DFT results

CdHg3Te4 (P-43m)
functional: TPSS
remark: doubtful: it includes the strain energy of another functional's geometry
energy of mixing from CdTe and HgTe in the F-43m structure: 3.482 meV/atom

cubic ordered Cd$_{0.75}$Hg$_{0.25}$Te (P$\bar{4}$3m)
functional: TPSS
remark: doubtful: it includes the strain energy of another functional's geometry
energy of mixing from CdTe and HgTe in the F-43m structure: 3.306 meV/atom